DFT-PBEsol predicts that Hf2CoPdGe2 (P3m1) has a resistivity ρ at 300 K of 71.4 micro-ohm cm.

hybrid DFT (HSE06) predicts that InAu3Sc4 (R-3m) (at 1.5 GPa) (remark: without LO-TO splitting) has an ω_max(Γ) of 228 cm^-1.

hybrid DFT (HSE06) predicts that YCuGe (P63mc) (on the lattice of CuYSn) has a calculated bandgap energy of 0.00 eV.

PET-MAD-S 1.6 (machine-learned potential) predicts that RuNb5 (P4/mmm) has a C44 of 32.62 GPa, a Poisson's ratio (Voigt–Reuss–Hill average) of 0.364, a longitudinal sound speed in the polycrystalline material of 4.604 km s⁻¹, a polycrystalline shear wave velocity of 2.131 km s⁻¹ and an elastic Debye temperature θD of 276.2 K.

hybrid DFT (HSE06) gives Ba4SiGeO8 (Pmn21) an average volume per atom of 16.5 Å3/atom.

DFT-PBEsol predicts that Cd2SSe (I41/amd) (+0.75% biaxial strain in the (001) plane) has a D(E) averaged from about 0.2 eV below to about 0.2 eV above EF of 0.234 states/eV per atom, an E(ε) − E(0) of 1.027 meV atom⁻¹ and a half-trace of the in-plane stress tensor (compression negative) of 1.014 GPa.

GFN1-xTB (tight binding) gives Al2In3P4Sb (R3m) an average volume per atom of 24.5 Å3/atom.

DFT (r2SCAN) predicts that NiPt2Fe (P4/mmm) (remark: without LO-TO splitting) has an ω_max(Γ) of 230 cm^-1.

DFT (r2SCAN) gives Al3InP3Sb (P3m1) a hole effective mass (harmonic mean over directions) of 0.292 m_0.

DFT (LDA) gives WO3 (P-421m) (+0.75% biaxial strain in the (001) plane) a calculated min. direct gap of 1.383 eV. When unstrained WO3 (P21/c) is measured, the smallest direct gap is 3.5 eV (direct optical gap, photoelectrochemical).

hybrid DFT (HSE06) predicts that SnAl4Pt (P4/mmm) has a minimum optical phonon frequency ω_min at the Γ point (imaginary modes negative) of 80.59 cm^-1.

DFT (LDA) predicts that SrZn2P (I-4m2) (remark: doubtful: it includes the strain energy of another functional's geometry) has a ΔEf of -0.44 eV per atom.

optB88-vdW predicts that Rh2TiNb3 (P4mm) (on the lattice of Hf3TiRh2) has a calculated bandgap energy of 0.00 eV.

AFQMC gives AgHSe (Aem2) an E_coh per atom of 2.650 eV per atom.

DFT-PBEsol predicts that InLaPt4 (F-43m) has a D(E) averaged from about 0.2 eV below to about 0.2 eV above EF of 0.474 states/eV per atom, a direction-averaged Drude plasma frequency of 3.248 eV and a product of resistivity and electron mean free path, averaged over directions of 18.37 10⁻¹⁶ Ω m².

DFT-PBEsol predicts that Li2MgGeSe4 (I-4) has a CBM effective mass of 0.62 m_0.